Simulation summary

We ran PBEsol on r²SCAN+rVV10 geometries on a (001) superlattice of perovskite BaTiO3 and BaZrO3 (3 and 1 cation planes in turn, stress-free, space group Pmc21, pseudocubic axes a ≤ b) (remark: not checked against measurements) and found that its average BEC of Ba along a is 2.81 e, its mean barium dynamical effective charge along the b axis is 2.81 e, its average c-axis Born charge of barium is 2.73 e, its average BEC of Ti along a is 5.37 e, its mean titanium dynamical effective charge along the b axis is 5.37 e and its average c-axis Born charge of titanium is 6.36 e.

When perovskite BaTiO$_3$:La,Al (6 La_Ba + 6 Al_Ti per 8 f.u.) (one quasi-random cell, stress-free, space group Ama2, pseudocubic axes a ≤ b ≤ c) is calculated with PBEsol on r²SCAN+rVV10 geometries (remark: not checked against measurements), the average BEC of Ba along a is 2.77 e, the mean barium dynamical effective charge along the b axis is 3.04 e, the average c-axis Born charge of barium is 3.04 e, the average BEC of La along a is 4.44 e, the mean lanthanum dynamical effective charge along the b axis is 4.35 e and the average c-axis Born charge of lanthanum is 4.35 e.

When perovskite BaTiO$_3$:Nd,Al (6 Nd_Ba + 6 Al_Ti per 8 f.u.) (one quasi-random cell, stress-free, space group Ama2, pseudocubic axes a ≤ b ≤ c) is calculated with PBEsol on r²SCAN+rVV10 geometries (remark: not checked against measurements), the average BEC of Ba along a is 2.71 e, the mean barium dynamical effective charge along the b axis is 3.04 e, the average c-axis Born charge of barium is 3.04 e, the average BEC of Nd along a is 4.24 e, the mean neodymium dynamical effective charge along the b axis is 4.27 e and the average c-axis Born charge of neodymium is 4.27 e.